First-principles data

compound, space group, system, method, remark, result
AuCuInSn3, P3m1, -, r2SCAN meta-GGA, -, density of states within about 0.4 eV of the Fermi level 0.370 states/eV per atom
TaNb₉ (110), P4/mmm, 9.2 Å slab, GGA-PBEsol, -, surface energy 2.34 J/m²
WO3, P-421m, "Ir substituting for W, 1 in 8", r2SCAN meta-GGA, -, lattice constant a 7.565 Å; lattice constant c 3.870 Å; mean distance from the doped site to its 6 nearest neighbours 1.904 Å; change in volume per atom -0.721 %
Rh₄Ni₃Ge (100), I4/mmm, 7.6 Å slab, r2SCAN meta-GGA, doubtful, surface energy 2.07 J/m²
ZrAgAl, -, "(001) film, about 11 Å thick (on the ordered crystal's own axes), with Au for the outermost Ag", HSE06 hybrid DFT, -, density of states within about 0.2 eV of the Fermi level 0.407 states/eV per atom
V₂MoMn, Fm3̄m, -, r2SCAN meta-GGA, -, density of states within about 0.4 eV of the Fermi level 0.602 states/eV per atom
YTaCo₄B₄, P4/mmm, "neutral missing B atom (5-fold site), relative to the pure elements, supercell of 40 atoms", PET-OMat-S (machine-learned potential), -, formation energy 2.74 eV
Pd₅AgZn₄ (110), P4/mmm, 8.2 Å slab, r2SCAN meta-GGA, -, surface energy 1.43 J/m²
HfTaNiSi2, C2/m, "(010) surface, 3.8 Å film", GGA-PBEsol, -, work function 4.50 eV
YRh₂PdGa₄ (112̄0), R3̄m, 6.3 Å slab, PET-MAD-S 1.6 (machine-learned potential), -, surface energy 1.44 J/m²
Ti₃Pd₃Ge₂Si (101̄0), P6̄2m, 17.0 Å slab, SevenNet-l3i5 (machine-learned potential), -, surface energy 1.59 J/m²
ThNiAl, P-62m, -, r2SCAN meta-GGA, -, formation energy -0.61 eV per atom
rhombohedral Sb₂Te₃, -, "Co-for-Sb substitution, 1 out of 14", rVV10, -, substitution energy 0.95 eV
HfZr₂C₃ (101̄0), P3̄m1, 8.5 Å slab, TM, doubtful: it includes the strain energy of another functional's geometry, surface energy 4.08 J/m²
CaAgAuSiS₄, C2, -, r2SCAN0, -, calculated band gap 2.59 eV
LiTlSSe, I2₁2₁2₁, "neutral missing S atom, relative to the pure elements, supercell of 32 atoms", GGA-PBEsol, -, formation energy 1.32 eV